In the lab, Mg2SiO4 (forsterite, Pnma) shows a thermal conductivity of 3 W/(m K) (ceramic, approximate typical value) and a thermal conductivity of 5.12 W/(m K). β-Mg2SiO4 was studied in r2SCAN meta-GGA, where its lattice thermal conductivity along the a axis at 300 K from the Boltzmann transport equation with r2SCAN equals 24.45 W/m-K, its lattice thermal cond. κ_latt ∥ b (T = 300 K, r2SCAN, Boltzmann eq.) equals 18.58 W/m-K, its κL,c(300 K) from DFT (r2SCAN) + phonon BTE equals 17.80 W/m-K, its phonon mean free path at 50% cumulative lattice thermal conductivity at 300 K (BTE, r2SCAN) equals 67.6 nm, its average lattice thermal conductivity κL at 300 K without isotope scattering (Boltzmann transport equation, r2SCAN) equals 20.68 W/m-K and its four-phonon (4ph) share of scattering among the phonons responsible for heat transport at 300 K from the Peierls–Boltzmann equation in r2SCAN equals 3.0 %. trigonal ErMg2Hg3 (11-20) [P-3m1, trigonal] was studied in DFT-LDA, where its surface energy γ equals 0.96 J m⁻². LiCu3S8 [R-3] was studied in r2SCAN meta-GGA, where its energy width ΔE of the transparent range above the lowest plasmon resonance equals 0.00 eV, its width of the hyperbolic energy window equals 0.00 eV, its C* (CIE L*C*h) equals 28, its perceptual lightness L* equals 38, its colour coordinate a* equals 18 and its colour coordinate b* equals -22. Within DFT (PBEsol), hexagonal Ti5PS4 (10-11) [P-6m2, hexagonal] is found to have a surface energy γ of 1.82 J m⁻². tetragonal Os4AlSi3 [P4/mmm, tetragonal] was studied in r2SCAN meta-GGA, where its root-mean-square band velocity at EF equals 7.73 10⁵ m/s, its unscreened plasma frequency along a equals 6.19 eV, its plasma frequency along the b axis equals 6.19 eV and its plasma frequency along the c axis equals 5.52 eV. CaSi2Se2 [P-3m1] was studied in HSE06 hybrid DFT, where its calculated smallest direct gap equals 1.13 eV and its calculated band gap including spin-orbit coupling equals 1.02 eV. orthorhombic Sc3InO6 (011) [Pcca, orthorhombic] was studied in r2SCAN meta-GGA, where its surface energy γ equals 1.37 J m⁻². Within r2SCAN meta-GGA, cubic MgHf6N8 [Fm-3m, cubic] is found to have an incompressibility of 256 GPa. Within r2SCAN meta-GGA, tetragonal Fe9AsTe7 (001) [P4mm, tetragonal] (remark: may be polar) is found to have a surface energy γ of 0.11 J m⁻². Within optB86b-vdW, Cs2Au6Br [P-3] is found to have a net spin moment of 0.00 μB/atom. The (032) surface of LiZn5Sn5VN12 [Pc] was studied in r2SCAN meta-GGA (remark: may be polar), where its surface energy γ equals 1.56 J m⁻². Sn2GeRuS4 [Cc] was studied in r2SCAN meta-GGA, where its incompressibility equals 63 GPa. orthorhombic EuZnIn [Pnma, orthorhombic] was studied in r²SCAN, at 300 K with vibrations, where its r2SCAN volume at 300 K including vibrational effects equals 25.34 Å^3/atom. Cs3CuSiTe4 [P212121] was studied in HSE06 hybrid DFT, where its net spin moment equals 0.00 μB/atom. cubic Ta3Ir4In2Sb3 (110) [P-43m, cubic] was studied in r²SCAN+rVV10, where its surface energy γ equals 2.14 J m⁻². Within HSE06 hybrid DFT, tetragonal LiIn4P3Te2 [I-4m2, tetragonal] is found to have a calculated smallest direct gap of 1.47 eV.